Calculated properties

HSE12 run on AgCuHgSnTe4 [C2] (remark: doubtful: it includes the strain energy of another functional's geometry) finished: energy of mixing ΔE_mix (reference states: Cu2HgSnTe4 and Ag2HgSnTe4, both in space group I-42m) = -0.472 meV atom⁻¹
GGA-PBEsol run on Cu3AgHg2Sn2Te8 [C2] finished: energy of mixing ΔE_mix (reference states: Cu2HgSnTe4 and Ag2HgSnTe4, both in space group I-42m) = 1.289 meV atom⁻¹